Simulation summary

Formula & Symmetry & System & Theory & Remark & Result \\
\hline
Hg2 Te3 Zn1 & No. 44 & (010) in-plane biaxial strain of -0.75% & LDA & - & distance from Zn to its farthest first-shell neighbor 2.615 Å; strain perpendicular to the (010) plane 0.672 % \\
ordered NbS$_{1.25}$Se$_{0.75}$ & No. 156 & (0001) in-plane biaxial strain of +1% & PBE+D3(BJ) & - & cell volume per atom 19.9 Å³/atom \\
TiAl & P-6m2 & - & GGA-PBE & without LO-TO splitting & highest-frequency Γ mode without LO–TO splitting 337 cm^-1 \\
Cd1 Mn1 Te2 & No. 156 & - & PET-OMat-S (machine-learned potential) & not the ground state & minimum optical phonon frequency ω$_{min}$ at the Γ point (imaginary modes negative) 31.62 cm^-1 \\